crystal; space group; case; theory; remark; isotropic ¹⁷⁷Hf hyperfine coupling a [MHz]; axial ¹⁷⁷Hf hyperfine coupling b (A∥ = a + 2b) [MHz]
m-hafnium oxide; -; zirconium-copper pair (Zr_{Hf}–Cuᵢ), charge 0, spin 1/2, about C1 symmetry, nucleus: Hf with 7 O at 2.04 to 2.25 Å, 3.41 Å from the atom with the most spin; r2SCAN on HSE06 geometries; "hardly checked against measurements for such a metal; this charge is never the stable one; the isotropic part lacks core polarization"; 19.1; -0.61
HZO; Pc; lanthanum-tungsten pair (La_{Zr}–W_{Hf}), polar orthorhombic phase, Hf and Zr in alternate (001) planes, charge -3, spin 1, about C1 symmetry, nucleus: Hf with 7 O at 2.06 to 2.24 Å, 3.34 Å from the atom with the most spin; r2SCAN on HSE06 geometries; "hardly checked against measurements for such a metal; the isotropic part lacks core polarization"; -2.92; 0.63